DFT results

When Li2MnCl5 (Cm) is calculated with r2SCAN+U, the nearest neighbours (Mn–Cl) is 2.28 Å and the nearest neighbours (Li–Cl) is 2.42 Å.